Computed values

r²SCAN+rVV10 predicts that AlBiO6Te in P-31c has a bulk modulus of 159 GPa.
hybrid DFT (HSE06) predicts that Br8Hg2K2Ni in C2/m has a calculated least direct gap of 2.74 eV and a calculated band gap with spin-orbit coupling of 2.73 eV.
DFT (r2SCAN) gives B2O3-I a formation energy of -2.54 eV/atom. In experiments on it, the formation enthalpy is -1272.8 kJ/mol (α (hexagonal), single crystal).
r²SCAN+rVV10 gives Ca4F5N in P2/m a net magnetic moment of 0.00 μB/atom.
r²SCAN+U predicts that a (110)-oriented surface of CuGd3O6 in Cmc2_1 has a surface energy of 1.13 J/m2.
hybrid DFT (HSE06) predicts that ordered In0.5Ga0.5As0.5P0.5 in R3m has a calculated band gap of 1.12 eV.
DFT (r2SCAN) predicts that EuIn2 in P63/mmc has a shear modulus of 35 GPa and a Young's modulus of 82 GPa.
the study of adsorption in HSE06+D4 (starting from r²SCAN's structures) predicts that a (010)-oriented surface of ordered Mg0.25Zn0.75O in Cm has an adsorption energy of CO by HSE06+D4 of -0.67 eV.
DFT (r2SCAN) predicts that LiHfAl6 in Fm-3m has a bulk modulus of 94 GPa.
r²SCAN+rVV10 gives Bi2InTe4 in R-3m a calculated band gap of 0.00 eV.
DFT (r2SCAN) gives a (101)-oriented surface of NPbTh in P4/nmm a surface energy of 0.87 J/m2.
DFT (r2SCAN) gives K2B4O5(OH)4·H2O in P-1 a bulk modulus of 34 GPa.
r²SCAN, from the Fermi surface predicts that Al18Mg3Ta2 in Fd-3m has a mean plasma frequency of 2.38 eV.
HSE06+D3 gives Mg3BeSe4 in I-42m a volume of 22.8 Å³/atom.
DFT (r2SCAN) gives CNi8Sb8Zn8 in Imm2 (spin-paired calculation) a density of 7.82 g/cm³, a cohesive energy of 3.17 eV/atom and a states at Fermi level of 0.289 per eV per atom.
r²SCAN+rVV10 gives Hf3AlN in Cmcm a shear modulus of 110 GPa and a Young's modulus of 270 GPa. When Hf3AlN (phase not stated) is measured, the shear modulus is 100 GPa (ceramic) and the Young's modulus is 246 GPa (ceramic).